LiAg3O2 (Ibam)
functional: r2SCAN meta-GGA
computed direct band gap: 1.02 eV
computed fundamental gap including spin–orbit effects: 1.01 eV

Zr$_{2}$NbSi$_{2}$ (zirconium niobium silicide) (P4/mbm, no. 127), (201) slab
functional: r2SCAN meta-GGA
E$_{vac}$ − E$_{F}$: 4.14 eV

SrMg$_{2}$N$_{2}$ (strontium magnesium nitride) (P-3m1, no. 164)
functional: r2SCAN+rVV10
calculated density: 3.83 g cm⁻³
energy above the lowest-energy combination of other phases: -42 meV per atom
cohesive energy E$_{c}$: 3.96 eV/atom

Pm$_{2}$InTe (promethium indium telluride) (Cmcm, no. 63)
functional: r2SCAN meta-GGA
remark: 4f levels left out
computed electronic band gap: 0.00 eV

TiSn$_{7}$O$_{16}$ (titanium tin oxide) (Pmmm, no. 47)
functional: r2SCAN+rVV10
bulk modulus B: 216 GPa

ScHf$_{15}$N$_{8}$ (scandium hafnium nitride) (Imm2, no. 44)
functional: r2SCAN meta-GGA
cell volume per atom: 15.4 Å3/atom

Sc$_{2}$NiGe (scandium nickel germanide) (P2$_{1}$/m, no. 11), (100) slab, NSP calculation
functional: r2SCAN meta-GGA
surface formation energy: 1.12 J/m2

LaP$_{2}$ (lanthanum phosphide) (Cc, no. 9)
functional: r2SCAN meta-GGA
computed electronic band gap: 0.73 eV

La3Sn4 (Cmcm), (010) surface
functional: r2SCAN meta-GGA
adsorption energy of intact H$_{2}$O (r²SCAN): -0.89 eV

Ir$_{8}$C (iridium carbide) (Fm-3m, no. 225), NSP calculation
functional: r2SCAN meta-GGA
heat of formation: 0.31 eV/atom

intermetallic Zr$_{3}$ZnGa$_{3}$ (C2/m, no. 12)
functional: r2SCAN meta-GGA
bulk modulus B: 122 GPa

(010)-oriented LaGaOSe$_{2}$ surface (Pca2$_{1}$, no. 29)
functional: r2SCAN+rVV10
E$_{vac}$ − E$_{CBM}$ (semilocal DFT): 4.96 eV
semilocal ionisation potential IP = E$_{vac}$ − E$_{V}$: 6.89 eV